SiO2 on the polar faces of Al0.25Ga0.75N, O atom (bonded to 1 Si at 1.60 Å and 1 Ga at 1.81 Å with an angle of 120°; 3.1 Å from the defect's centre; 1.0 Å into the amorphous SiO2 from the interface at the metal face (0001) of Al0.25Ga0.75N) at a Ga dangling bond (backed by three N) (charge -1; 0.2 Å into the Al0.25Ga0.75N from the interface at the metal face (0001) of Al0.25Ga0.75N) in a stack by r2SCAN ΔSCF on HSE06 geometries (remark: atoms' shifts narrowly missed their lab check; one small model of the interface) → O 1s binding energy shift with respect to the same atom without the defect -0.57 eV
monoclinic hafnium dioxide (P21/c), complex of a substitutional N impurity at the O site and a substitutional Y impurity at the Hf site, charge -1, spin 1/2, on the O site with 4 Hf at a mean 2.20 Å, about C1 symmetry, nucleus: O with 4 Hf at 2.12 to 2.30 Å, 2.6 Å from the atom with the most spin by PBEsol on HSE06 geometries (remark: this charge is never the stable one) → ¹⁷O isotropic hyperfine coupling constant -11.8 MHz, ¹⁷O anisotropic hfi parameter (A∥ − a)/2 -7.02 MHz, ¹⁷O CQ -0.77 MHz, spin density integrated over the atom's Voronoi cell 0.043 electrons
H elimination from adsorbed Rh(CH2CHCH2)(CO)2 to adsorbed Rh(CH2CCH2)(CO)2 on Si-terminated RhSi(011) (MnP-type, lattice axes b < a < c) carrying 20.2 Rh/nm², in-plane cell area 1.58 nm² by harmonic transition-state theory on rev-vdW-DF2 (remark: this method missed its lab check on clean surfaces' barriers; an adsorbed state may be short-lived; it may split as it lands; the surface itself rearranges; may be too fast, as any rise to the separated fragments isn't counted) → log10 k_fwd (s⁻¹) at 200 °C 5.5, log10 k_fwd (s⁻¹) at 300 °C 7.0, log10 k_fwd (s⁻¹) at 400 °C 8.0
hydroxylated m-ZrO2(-111) at a bridging OH coverage of 4.5 nm⁻², C atom (in C4H12HfN2; bonded to 3 H and N; one of 4 alike) of the adsorbed product of the step O-H* + O-Hf(NMe2)3* → (O)2Hf(NMe2)2* + HNMe2 (earlier: Hf(NMe2)4 binds at O-H and loses NMe2 as HNMe2), θ = 0.75 nm⁻² by PBEsol ΔSCF on r2SCAN+rVV10 geometries (remark: its lab check passed, but had no case like this; the product may have lower forms) → BE(C 1s) relative to E_vac of the surface prior to adsorption (single-line experimental calibration) 290.06 eV